Simulation summary

[a mean-field microkinetic model on rev-vdW-DF2 (worse than guessing on published processes)] thermal (non-plasma) ALD of Mo₂N on the Mo/N-terminated β-Mo₂N(001) surface, MoBr₄ first, then (CH₃)₂NNH₂, doses: 10 Pa for 2 s then 100 Pa for 10 s, with 5 s purges (remark: this model missed its lab check; the model lacks some of a nitride's states, so a lack of growth may be false; growth from the precursor alone may be false; saturation is unsure, as dense layers rebuild the surface; no growth of Mo2N, with solid C favoured; that may be false, as this functional puts deposition too far uphill; not yet steady): net Mo atom uptake per ALD cycle at 400 °C = 0.021 atoms/nm², net N atom uptake per ALD cycle at 400 °C = 0.021 atoms/nm²
[HISS] O vacancy with added NH near the interface of nitrided SiO2 on the polar faces of 4H-SiC, 0.9 Å into the amorphous SiO2 from interface 1, the Si face, (0001), of 4H-SiC against nitrided SiO2 (remark: one site in one model; the passivant doesn't stay bonded at the defect; includes a wider rearrangement of the stack; its rebonding leaves an atom further out short of a bond; not checked against measurements): energy released on binding a free NH radical (positive if bound), charge +2 throughout = 7.93 eV, energy released on binding a free NH radical (positive if bound), charge +1 throughout = 7.47 eV, binding energy (positive if bound) relative to a free NH radical (Fermi level at the VBM of 4H-SiC) = 7.93 eV
[GGA-PBEsol] perovskite SrTiO₃:Nd,Al (2 Nd_Sr + 2 Al_Ti per 8 f.u.), one quasi-random cell, stress-free, space group Cm (remark: not checked against measurements; 4f levels left out): computed band gap = 2.0 eV
[r2SCAN+rVV10] polar o-Hf₀.₇₅Zr₀.₂₅O₂ with 6.25% of the cations replaced by Al and 1.56% of the O sites left vacant as compensation, stress-free, one quasi-random Hf23Zr7Al2O63 cell: theoretical density = 9.121 g/cm3, effective polar-mode frequency = 291 cm^-1